Simulation summary

gas-phase dissociative electron attachment e⁻ + SiH2F(NsBu2) → SiH2F⁻ + NsBu2 | B2GP-PLYP-D3(BJ)//ωB97X-D3(BJ) (remark: not checked against measurements) | reaction threshold energy from thermochemistry at 0 K: 2.81 eV